Calculated properties

compound	space group	system	method	result
Na4BrCl3	Pm-3m	+1.5% biaxial strain in the (001) plane	revPBE+D3(BJ)	E(ε) − E(0) 2.150 meV/atom; average in-plane normal stress (+ tensile, − compressive) 0.964 GPa
C6NbTa5	Pmmm, No. 47	biaxially strained by -0.75% in the (001) plane	PET-MAD-S 1.6 (machine-learned potential)	E(ε) − E(0) 1.776 meV/atom; average in-plane normal stress (+ tensile, − compressive) -3.489 GPa
FeMnNaO4	Imma, No. 74	[001] axis strained uniaxially by -0.75%	PET-OMat-S (machine-learned potential)	E(ε) − E(0) 0.184 meV/atom; σ (uniaxial, tension positive) -0.650 GPa
SnGeO4	Cmmm	-1.5% uniaxial strain along [010]	rigid-ion Morse (force field)	E(ε) − E(0) 3.625 meV/atom; σ (uniaxial, tension positive) -7.413 GPa
BaO2Sn	P4mm, No. 99	biaxially strained by -1.5% in the (001) plane	DFT-r2SCAN	E(ε) − E(0) 1.935 meV/atom; average in-plane normal stress (+ tensile, − compressive) -1.119 GPa
CuAu-I-type GaAs0.5Sb0.5	-	ε = +1% along [001], all other strain components zero	PW91	E(ε) − E(0) 0.734 meV/atom; σ (uniaxial, tension positive) 0.851 GPa
ordered NbAs0.25P0.75	Pmm2, No. 25	[010] axis strained uniaxially by +1.5%	DFT-PBEsol	E(ε) − E(0) 2.544 meV/atom; σ (uniaxial, tension positive) 3.514 GPa
BeCo2Ti	Fm-3m, No. 225	biaxially strained by +2.25% in the (110) plane	PET-OMat-S (machine-learned potential)	E(ε) − E(0) 11.16 meV/atom; average in-plane normal stress (+ tensile, − compressive) 6.941 GPa
ferroelectric LiNbO3	R3c	-1% biaxial strain in the (10-10) plane	DFT (LDA)	E(ε) − E(0) 1.746 meV/atom; average in-plane normal stress (+ tensile, − compressive) -2.788 GPa
AuCu3Sn4	P2/m	+3% uniaxial strain along [100]	SevenNet-l3i5 (machine-learned potential)	E(ε) − E(0) 3.816 meV/atom; σ (uniaxial, tension positive) 1.926 GPa
lithium aluminum disulfide	P3m1, No. 156	biaxially strained by -1.5% in the (0001) plane	WC	E(ε) − E(0) 3.368 meV/atom; average in-plane normal stress (+ tensile, − compressive) -1.688 GPa
GeSSe	-	2D slab, in-plane uniaxial ε = +2.4%, ⊥ shortest lattice translation, other dimensions kept constant	PW91	E(ε) − E(0) 4.358 meV/atom; uniaxial stress as force per unit width (positive for tension) 1.721 N/m
Y2InGaO6	P-6m2	+3.6% shear strain between [11-20] and [0001]	MACE-MPA-0 (machine-learned potential)	E(ε) − E(0) 4.719 meV/atom; σ_shear 3.044 GPa
ordered In0.5Ga0.5P	Pmn2_1, No. 31	applied [001]–[100] shear of +1.5%	PET-OMAD-S+D3(BJ) (machine-learned potential)	E(ε) − E(0) 0.490 meV/atom; σ_shear 0.462 GPa
TaTi3Si4	Pmmm	-1.5% uniaxial strain along [100]	PET-OMat-S (machine-learned potential)	E(ε) − E(0) 1.574 meV/atom; σ (uniaxial, tension positive) -2.227 GPa
manganese chromite	F-43m, No. 216	biaxially strained by -2% in the (001) plane	SevenNet-0 (machine-learned potential)	E(ε) − E(0) 2.763 meV/atom; average in-plane normal stress (+ tensile, − compressive) -1.943 GPa